DFT results

With r2SCAN+SOC, we obtain for the (100) surface of MoRu6 in C2/m (8.4 Å film) a surface formation energy of 3.13 J m-2.
With hybrid DFT (HSE06), we obtain for SrAlNbO5 in C2/c a calculated widest band gap in the vicinity of the Fermi level of 4.822 eV and a calculated electronic gap between occupied and empty levels of 4.822 eV.
With DFT (PBEsol), we obtain for a thin (11-20)-oriented layer of Zr2Zn2GaAl (about 8 Å thick) a density of states within about 0.2 eV of the Fermi energy of 0.630 states/eV per atom.
Calculations on orthorhombic PdSi with DFT (PBEsol) yield a bulk modulus of 171 GPa.
Calculations on the (110) surface of Ag2TeS in Cmc21 (4.1 Å film) with DFT (PBEsol) yield a calculated VBM–CBM gap of 1.57 eV.
Calculations on a Pd-for-Cu substitution in AgCu2PS4 in Pmn2_1 (6.25% Pd) with DFT (r2SCAN) yield a total spin magnetic moment of the cell of 1 Bohr magnetons and a highest spin moment of any atom of 0.412 Bohr magnetons.
With HISS, we obtain for Ag8Sn(001) in I4/mmm (4.1 Å film) a calculated VBM–CBM gap of 0.00 eV.
With TM, we obtain for TaNiP(010) in Pnma (5.3 Å film) a calculated VBM–CBM gap of 0.00 eV.
With DFT (r2SCAN), we obtain for TiSnS4(001) in P2_1/c (6.1 Å film) (remark: doubtful: the cells may differ in a second way, such as a distortion that only some of them made, so their differences needn't come from the stated change) an electron affinity χ of 4.42 eV.
With DFT (PBEsol), we obtain for the (100) surface of RbBa2TaO5 in Immm (4.0 Å film) a surface formation energy of 0.44 J m-2.
With DFT (r2SCAN), we obtain for SnGe4(101) in I4_1/a (9.9 Å film, hydrogen-capped) a calculated minimum direct energy gap of 1.494 eV.
With DFT (r2SCAN), we obtain for La4YSe5 in I4/mmm a density of states within about 0.2 eV of the Fermi energy of 0.592 states/eV per atom.
With DFT-LDA, we obtain for the (100) surface of RbKMgH4 in I4mm (6.1 Å film) (remark: doubtful: it includes the strain energy of another functional's geometry) a surface formation energy of 0.49 J m-2.
Calculations on Cd4ZnSTe4 in Imm2 with hybrid DFT (HSE06) yield an electron band mass of 0.12 m_e.
With PBEsol+DMFT, we obtain for Ni3CuO in Pm-3m a highest long-lived on-site d-electron moment in the paramagnetic (PM) phase of 0.243 Bohr magnetons and a max. d-shell μ_inst of 1.017 Bohr magnetons.
Calculations on a neutral Ti vacancy in TiRuO3 in R-3 (40-atom cell, from the pure elements) with r2SCAN+D3(BJ) yield an E_form of 5.59 eV.